[r2SCAN ΔSCF on HSE06 geometries] Si3N4 on the polar faces of Al0.25Ga0.75N, Si atom (bonded to 3 N at 1.79 to 1.86 Å and 1 Ga at 2.47 Å; 1.6 Å from the defect's centre; 0.8 Å into the amorphous Si3N4 from the interface at the N face (000-1) of Al0.25Ga0.75N) at an N vacancy (charge -1; 0.8 Å into the Al0.25Ga0.75N from the interface at the N face (000-1) of Al0.25Ga0.75N) in a stack (remark: atoms' shifts narrowly missed their lab check; one small model of the interface; the frozen core made Si's shifts 12% too large in test molecules): ΔBE (Si 2p, same atom, with defect minus without) = -1.11 eV
[HSE06 ΔSCF on r2SCAN geometries] 4H-SiC, Cl–Si defect pair (Cl_C–Si_C), 4H polytype, charge +1, on the C site with 4 Si at 1.88 to 1.90 Å and the C site with 4 Si at 1.89 Å, atom: Si with 4 Si at 2.13 to 2.17 Å, part of the defect (remark: such values missed their lab check; the frozen core may make Si's shifts 10 to 20% too large): Si 2p XPS chemical shift vs. the mean of all silicon sites in the defect-free crystal = -2.45 eV
[PBEsol ΔSCF on HSE06 geometries] Si(110) with an overlayer of SiO2, Si atom (bonded to 1 O at 1.65 Å and 3 Si at 2.33 to 2.38 Å; bonded to the added O; 0.8 Å into the Si from the interface) at interstitial O (charge 0; 0.7 Å into the Si from the interface) in a stack (remark: atoms' shifts narrowly missed their lab check; one small model of the interface; the frozen core made Si's shifts 12% too large in test molecules): ΔBE (Si 2p, same atom, with defect minus without) = 0.68 eV, Si 2p core-level shift in the initial-state approximation, with respect to the same atom in the absence of the defect = 0.41 eV, final-state relaxation contribution to the Si 2p BE shift vs. the same atom with no defect = 0.27 eV
[PBEsol ΔSCF on HSE06 geometries] SiO2/Si3N4, Si atom (bonded to 1 O at 1.61 Å, 2 N at 1.67 to 1.81 Å and 1 Br at 2.19 Å; bonded to the added Br; 0.7 Å into the amorphous Si3N4 from the interface) at a Si dangling bond (backed by two N and one O) with added Br (charge 0; 0.2 Å into the amorphous SiO2 from the interface) in a stack (remark: atoms' shifts narrowly missed their lab check; one small model of the interface; the frozen core made Si's shifts 12% too large in test molecules): ΔBE (Si 2p, same atom, with defect minus without) = 0.55 eV, Si 2p core-level shift in the initial-state approximation, with respect to the same atom in the absence of the defect = 0.77 eV, final-state relaxation contribution to the Si 2p BE shift vs. the same atom with no defect = -0.22 eV
[r2SCAN ΔSCF on HSE06 geometries] o-HfO2(100) on a-SiO2, Si atom (bonded to 4 O at 1.60 to 1.67 Å; 2.3 Å from the defect's centre; 1.7 Å into the amorphous SiO2 from the interface) at interstitial H (charge +1; 1.4 Å into the amorphous SiO2 from the interface) in a stack (remark: atoms' shifts narrowly missed their lab check; one small model of the interface; the frozen core made Si's shifts 12% too large in test molecules): Si 2p BE shift (reference: mean peak position inside the amorphous SiO2, defect absent) = 0.50 eV
[HSE06 ΔSCF] SiO2 on 4H-SiC(11-20), Si atom (bonded to 2 O at 1.56 to 1.65 Å, 1 H at 1.81 Å and 1 C at 1.82 Å; 2.2 Å from the defect's centre; 0.8 Å into the amorphous SiO2 from the interface) at an O vacancy (charge +2; 0.6 Å into the amorphous SiO2 from the interface) in a stack (remark: atoms' shifts narrowly missed their lab check; one small model of the interface; the frozen core made Si's shifts 12% too large in test molecules; includes this model's interface dipole): ΔEB(Si 2p) relative to the mean EB inside the 4H-SiC without the defect = 3.24 eV
[r2SCAN ΔSCF on HSE06 geometries] amorphous SiO2 on amorphous InGaZnO4 (model 2), Si atom (bonded to 4 O at 1.60 to 1.64 Å; 3.4 Å from the defect's centre; 1.2 Å into the amorphous SiO2 from the interface) at an O vacancy (charge 0; 2.9 Å into the amorphous SiO2 from the interface) in a stack (remark: atoms' shifts narrowly missed their lab check; one small model of the interface; includes a wider rearrangement of the stack; atoms move off their sites; the carrier is trapped on other atoms nearby; the frozen core made Si's shifts 12% too large in test molecules): Si 2p BE shift (reference: mean peak position inside the amorphous SiO2, defect absent) = -0.46 eV